1. a-InGaZnO (In:Ga:Zn = 1:4:1), Ga atom (bonded to 5 O at 1.86 to 2.00 Å), defect-free, quenched sample 3: r2SCAN with semicore states (remark: such values missed their lab check; a learned potential made the glass) ⁷¹Ga quadrupole coupling constant (C_Q) 11.5 MHz
2. amorphous gallium zinc oxide with an atomic Ga:Zn ratio of 2:1, Ga atom (bonded to 4 O; 3.96 Å from the defect) at an O vacancy (charge +2; the missing O was bonded to 2 Ga and 1 Zn; nearest metals Ga at 2.3 Å, Zn at 2.3 Å, Ga at 2.4 Å, Ga at 3.1 Å and Ga at 3.4 Å): LAK on r2SCAN geometries (remark: such values missed their lab check; a learned potential made the glass) ⁷¹Ga quadrupole coupling constant (C_Q) -11.5 MHz
3. amorphous indium gallium oxide with an atomic In:Ga ratio of 1:2, Ga atom (bonded to 4 O; 3.26 Å from the defect) at an O vacancy with two H 3.5 and 4.1 Å away (charge 0; as two H on metals; the missing O was bonded to 1 In and 2 Ga; the metals nearest to the vacant site are Ga at 2.0 Å, In at 2.0 Å, Ga at 2.3 Å, In at 3.0 Å and In at 3.5 Å): DFT (r2SCAN) (remark: such values missed their lab check; a learned potential made the glass) ⁷¹Ga quadrupole coupling constant (C_Q) -11.2 MHz, electric field gradient asymmetry parameter 0.68
4. amorphous gallium zinc oxide with an atomic Ga:Zn ratio of 1:1, Ga atom (with a share of the trapped electrons; neighbours O at 1.93, 1.93 and 1.96 Å; nearest metal Zn at 2.38 Å; 4.32 Å from the defect) at interstitial H (charge -1; as a hydroxyl; nearest metals Ga at 2.3 Å, Zn at 2.4 Å, Zn at 2.6 Å, Zn at 2.7 Å and Zn at 2.9 Å): HSE06 on r2SCAN geometries (remark: such values missed their lab check; a learned potential made the glass; metals trap two of the electrons) ⁷¹Ga quadrupole coupling constant (C_Q) -26.9 MHz, electric field gradient asymmetry parameter 0.69
5. amorphous In-Ga oxide (In:Ga = 1:5), Ga atom (bonded to 4 O at 1.78 to 1.91 Å), defect-free, quenched sample 3: r2SCAN with semicore states (remark: such values missed their lab check; a learned potential made the glass) ⁷¹Ga quadrupole coupling constant (C_Q) 23.0 MHz
6. amorphous form of Ga2O3, Ga atom (bonded to 4 O at 1.77 to 1.90 Å), defect-free, quenched sample 8: LAK on r2SCAN geometries (remark: such values missed their lab check; a learned potential made the glass) ⁷¹Ga quadrupole coupling constant (C_Q) 20.1 MHz
7. a-InGaZnO (In:Ga:Zn = 4:1:1), Ga atom (bonded to 4 O; 3.91 Å from the defect) at an O vacancy with one H 4.1 Å away (charge -1; as H on metal; the missing O was bonded to 3 In and 1 Ga; the metals nearest to the vacant site are In at 1.6 Å, In at 1.7 Å, In at 2.5 Å, In at 3.3 Å and In at 3.4 Å): DFT (r2SCAN) (remark: such values missed their lab check; a learned potential made the glass; it may ionize in a larger cell; metals trap two of the electrons, and in HSE06 such forms are almost never as stable as charge +1) ⁷¹Ga quadrupole coupling constant (C_Q) -12.2 MHz, electric field gradient asymmetry parameter 0.75
8. amorphous gallium zinc oxide with an atomic Ga:Zn ratio of 5:1, Ga atom (bonded to 5 O; to 4 O without the defect; 3.97 Å from the defect) at an O vacancy (charge 0; the missing O was bonded to 3 Ga; nearest metals Ga at 1.6 Å, Ga at 1.7 Å, Ga at 2.3 Å, Ga at 3.2 Å and Ga at 3.3 Å): HSE06 on r2SCAN geometries (remark: such values missed their lab check; a learned potential made the glass; includes a lasting rearrangement of the glass) ⁷¹Ga quadrupole coupling constant (C_Q) -15.2 MHz
9. amorphous In-Ga-Zn oxide (In:Ga:Zn = 2:3:1), Ga atom (bonded to 4 O at 1.86 to 1.90 Å), defect-free, quenched sample 3: LAK on r2SCAN geometries (remark: such values missed their lab check; a learned potential made the glass) ⁷¹Ga quadrupole coupling constant (C_Q) -11.7 MHz
10. amorphous indium gallium oxide with an atomic In:Ga ratio of 2:1, Ga atom (bonded to 4 O; 3.67 Å from the defect) at an O vacancy holding one H (charge +1; as H on metal; the missing O was bonded to 4 In; nearest metals In at 2.0 Å, In at 2.3 Å, In at 2.4 Å, In at 2.5 Å and In at 3.3 Å): LAK on r2SCAN geometries (remark: such values missed their lab check; a learned potential made the glass; includes a lasting rearrangement of the glass) ⁷¹Ga quadrupole coupling constant (C_Q) 13.5 MHz
11. amorphous gallium zinc oxide with an atomic Ga:Zn ratio of 1:2, Ga atom (bonded to 5 O; to 6 O without the defect; 2.59 Å from the defect) at interstitial H (charge -1; as a hydroxyl; nearest metals Ga at 2.4 Å, Ga at 2.6 Å, Zn at 2.6 Å, Zn at 2.8 Å and Zn at 3.0 Å): HSE06 on r2SCAN geometries (remark: such values missed their lab check; a learned potential made the glass; metals trap two of the electrons, and in HSE06 such forms are almost never as stable as charge +1) ⁷¹Ga quadrupole coupling constant (C_Q) 12.8 MHz
12. a-InGaZnO4 cooled at a rate of 270 × 10¹² K/s, Ga atom (bonded to 4 O; 3.77 Å from the defect) at interstitial H (charge +1; as a hydroxyl; nearest metals Zn at 2.6 Å, In at 2.6 Å, In at 2.7 Å, Zn at 2.9 Å and Ga at 3.2 Å): DFT (r2SCAN) (remark: such values missed their lab check; a learned potential made the glass; includes a lasting rearrangement of the glass) ⁷¹Ga quadrupole coupling constant (C_Q) -12.7 MHz, electric field gradient asymmetry parameter 0.84
13. amorphous gallium zinc oxide with an atomic Ga:Zn ratio of 1:5, Ga atom (bonded to 4 O; 3.61 Å from the defect) at an O vacancy holding one H (charge +1; as H on metal; the missing O was bonded to 4 Zn; nearest metals Zn at 1.9 Å, Zn at 2.0 Å, Zn at 2.0 Å, Zn at 2.4 Å and Zn at 3.1 Å): HSE06 on r2SCAN geometries (remark: such values missed their lab check; a learned potential made the glass) ⁷¹Ga quadrupole coupling constant (C_Q) -13.9 MHz
14. a-InGaZnO (In:Ga:Zn = 3:2:1), Ga atom (bonded to 4 O at 1.79 to 1.90 Å), defect-free, quenched sample 4: LAK on r2SCAN geometries (remark: such values missed their lab check; a learned potential made the glass) ⁷¹Ga quadrupole coupling constant (C_Q) 22.4 MHz
15. a-InGaZnO (In:Ga:Zn = 1:2:1), Ga atom (bonded to 4 O at 1.83 to 1.84 Å), defect-free, quenched sample 8: LAK on r2SCAN geometries (remark: such values missed their lab check; a learned potential made the glass; the sign means little, as η is near 1) ⁷¹Ga quadrupole coupling constant (C_Q) -3.3 MHz